DFT results

Compound; Space group; Theory; ΔEf [eV/atom]
CaRhIn2; Cmcm; optPBE-vdW; -0.5
Ta2W3; I4/mmm; PBEsol; -0.1